PBEsol gives MnMo (P4/nmm) (on the lattice of MnCr) an average nearest-neighbor distance of 2.358 angstrom and a ⟨d⟩ from the Mo site to its 14 NNs of 2.604 angstrom. PBEsol+U gives V2MnPbK2O8 (No. 164) a maximum site-projected spin moment of 4.585 Bohr magnetons. LDA gives VTiHfTe6 (No. 156) ((0001) in-plane biaxial strain of -0.8%) a magnetic moment of 0.13 μB/atom. r²SCAN predicts that Al4Cu2Ag (No. 166) has a density of states within about 0.2 eV of the Fermi energy of 0.266 states/eV per atom. HSE06+BSE predicts that BiScBa2O6 (No. 148) (in the unit cell of Pb2ScBiO6) has a lowest direct exciton binding energy of 0.538 eV and a n(589 nm) with excitonic effects of 2.203. HSE06+BSE gives Ac2ZnO4 (No. 139) ((001) in-plane biaxial strain of -1%) a lowest direct exciton binding energy of 0.361 eV and a n(589 nm) with excitonic effects of 2.101. PET-MAD-S 1.6 (machine-learned potential) gives Zn2BaSi (No. 194) an average volume per atom of 23.4 Å³ per atom. PET-OMat-S (machine-learned potential) predicts that CuNb9 (No. 65) has an incompressibility of 166 GPa. r²SCAN predicts that Pb2CdSnTe4 (P-1) has an average volume per atom of 32.6 Å³ per atom. PBEsol predicts that In9Ir2Ba (No. 191) has a heat of formation of -0.29 eV atom⁻¹. PBEsol predicts that Mn3Fe3Co2Pd2 (P4mm) has a heat of formation of 0.06 eV atom⁻¹. r²SCAN gives Al2FeCu2 (I4/mmm) an average volume per atom of 11.9 Å³ per atom.